HISS gives Ag₂CaSiS₄ in I222 a polycrystalline shear wave velocity of 1.808 km/s and an elastic Debye temperature θD of 218.9 K.
GGA-PBEsol predicts that Pt₅Co in P6̄2m has a polycrystalline shear wave velocity of 1.934 km/s and an elastic Debye temperature θD of 266.2 K.
SevenNet-l3i5 (machine-learned potential) predicts that Sn₃ScLu₂O₆ in C2/m has a polycrystalline shear wave velocity of 2.625 km/s and an elastic Debye temperature θD of 346.1 K.
GGA-PBEsol gives Pt₄Fe in I4/m a polycrystalline shear wave velocity of 2.125 km/s and an elastic Debye temperature θD of 291.9 K.
GGA-PBEsol gives Au3AlGa2Se6 in C2/m a polycrystalline shear wave velocity of 1.437 km/s and an elastic Debye temperature θD of 169.9 K.
r²SCAN gives NbTa₃As₄ in C2 a polycrystalline shear wave velocity of 3.019 km/s and an elastic Debye temperature θD of 385.6 K.
GGA-PBEsol gives InK₄I₃Br₂ in C2/m a polycrystalline shear wave velocity of 1.391 km/s and an elastic Debye temperature θD of 135.9 K.
PET-OMat-S (machine-learned potential) gives SnAl₂GaCo₄ in Pmmm a polycrystalline shear wave velocity of 2.718 km/s and an elastic Debye temperature θD of 388.9 K.
GGA-PBEsol predicts that In₂AgCuS₂Se₂ in P1 has a polycrystalline shear wave velocity of 1.891 km/s and an elastic Debye temperature θD of 220.2 K.
GGA-PBEsol predicts that AlInSe₂ in Pnma has a polycrystalline shear wave velocity of 1.589 km/s and an elastic Debye temperature θD of 176.8 K.
GGA-PBEsol predicts that Rb₂K₂Cs₄Se₃S in Fmm2 has a polycrystalline shear wave velocity of 1.270 km/s and an elastic Debye temperature θD of 121.4 K.
GGA-PBEsol predicts that PtHfSi in Imm2 has a polycrystalline shear wave velocity of 2.525 km/s and an elastic Debye temperature θD of 332.2 K.
r²SCAN gives Ni₄Pt₃Co in P4/mmm a polycrystalline shear wave velocity of 2.483 km/s and an elastic Debye temperature θD of 356.7 K.
EAM (force field) predicts that Ag10PtAu in Fmmm has a polycrystalline shear wave velocity of 1.660 km/s and an elastic Debye temperature θD of 217.9 K.
GGA-PBEsol predicts that CsClI₆ in R3̄m has a polycrystalline shear wave velocity of 0.961 km/s and an elastic Debye temperature θD of 90.72 K.
GGA-PBEsol predicts that GaAl₄N₅ in Immm has a polycrystalline shear wave velocity of 6.550 km/s and an elastic Debye temperature θD of 1053 K.
PET-OMat-S (machine-learned potential) predicts that Cu₄Mg₄SrBa in Cmmm has a polycrystalline shear wave velocity of 2.011 km/s and an elastic Debye temperature θD of 235.2 K.
GGA-PBEsol gives PdPtHf₂ in Cmmm (remark: doubtful: it relaxed to a cell whose proportions differ from the given one's by over 8%) a polycrystalline shear wave velocity of 1.377 km/s and an elastic Debye temperature θD of 178.7 K.
MACE-MPA-0 (machine-learned potential) predicts that SnZnCuLiS₂Se₂ in P1 has a polycrystalline shear wave velocity of 2.186 km/s and an elastic Debye temperature θD of 256.9 K.
PET-OMat-S (machine-learned potential) predicts that WNi₃TiHf in R3m has a polycrystalline shear wave velocity of 2.313 km/s and an elastic Debye temperature θD of 317.6 K.
PET-OMat-S (machine-learned potential) predicts that IrCoBaO₆ in P312 has a polycrystalline shear wave velocity of 2.437 km/s and an elastic Debye temperature θD of 332.8 K.
MACE-MPA-0 (machine-learned potential) gives In₃Zn₃Ag₃TiZr₂ in Cmm2 a polycrystalline shear wave velocity of 1.948 km/s and an elastic Debye temperature θD of 245.0 K.
MACE-MPA-0 (machine-learned potential) predicts that NbV3Au4Al4 in C2/m (remark: not the ground state) has a polycrystalline shear wave velocity of 2.142 km/s and an elastic Debye temperature θD of 286.4 K.
MACE-MPA-0 (machine-learned potential) predicts that Pb₃SnBa₂O₆ in P1 has a polycrystalline shear wave velocity of 1.478 km/s and an elastic Debye temperature θD of 172.6 K.